First-principles data

We ran SevenNet-0 (machine-learned potential) on Br6CaInPbTl in R3 and found that its elastic Debye temperature is 97.28 K.